Simulation summary

compound, system, functional, remark, mixing energy relative to isostructural InSe and GaSe sheets [meV per atom]
ordered In0.375Ga0.625Se, nanosheet, GGA-PBE, doubtful: it includes the strain energy of another functional's geometry, 14.71
InGaSe2, sheet, SevenNet-l3i5 (machine-learned potential), doubtful: the cell and its end members may not have kept one structure, 10.42